Simulation summary

Compound & System & Functional & Remark & Result \\
\hline
reaction Ti(N(CH3)2)Cl* → TiCl* + N(CH3)2* on Al-terminated γ-TiAl(110) & - & optB88-vdW//rev-vdW-DF2 & this method puts whole depositions too far uphill & reaction energy for separately adsorbed reactants and products 0.66 eV \\
amorphous SiO$_{2}$ surface with an OH density of 4.1 nm⁻² & reaction [C2F3O2]* + Hf(NMe2)4 → NMe2* + [C2F3O2]Hf(NMe2)3 (Hf(NMe2)4 = tetrakis(dimethylamido)hafnium) at a full inhibitor layer of CF3COOH (bound by CF3COOH + OH* → C2O2F3* + H2O; 3.4 per nm²), 1.45 nm² cell & optB88-vdW//r2SCAN+rVV10 & not checked against measurements; one patch of a glass that a learned potential made; the separated products may be too high; the slab has a lower form & reaction energy between isolated reactants and isolated products -1.11 eV \\